First-principles data

ωB97M-V//ωB97X-D3(BJ) gives the gas-phase dissociation Nb(O)Me2⁺ → NbMe2⁺ + O (remark: not checked against measurements) an energy change on dissociation at 0 K of 6.93 eV.

ωB97M-V//ωB97X-D3(BJ) predicts that the gas-phase fragmentation of Al(O)H⁺ to O⁺ and neutral AlH (remark: not checked against measurements) has an energy change on dissociation at 0 K of 9.23 eV.

ωB97M-V//ωB97X-D3(BJ) gives the gas-phase dissociation Hf(NMe2)3(OEt)⁺ → Hf(NMe2)2(OEt)⁺ + NMe2 (remark: not checked against measurements) an energy change on dissociation at 0 K of 2.51 eV.

ωB97M-V//ωB97X-D3(BJ) predicts that the gas-phase dissociation Sb(NMe2)2⁻ → Sb(NMe2)⁻ + NMe2 (remark: not checked against measurements) has an energy change on dissociation at 0 K of 2.13 eV.

ωB97M-V//ωB97X-D3(BJ) predicts that the MoCl⁻ + O dissociation channel of isolated MoOCl⁻ (remark: not checked against measurements; a ground state's spin is unsure) has an energy change on dissociation at 0 K of 6.46 eV.

ωB97M-V//ωB97X-D3(BJ) gives the gas-phase dissociation Ir(CO)3(NO)⁻ → Ir(CO)3 + NO⁻ (remark: not checked against measurements) an energy change on dissociation at 0 K of 3.08 eV.

ωB97M-V//ωB97X-D3(BJ) gives the gas-phase dissociation ZrEtCl2⁺ → ZrCl2⁺ + C2H5 (remark: not checked against measurements) an energy change on dissociation at 0 K of 3.42 eV.

ωB97M-V//ωB97X-D3(BJ) predicts that the gas-phase fragmentation of ZrFCl3⁺ to Cl⁺ and neutral ZrFCl2 (remark: not checked against measurements) has an energy change on dissociation at 0 K of 6.55 eV.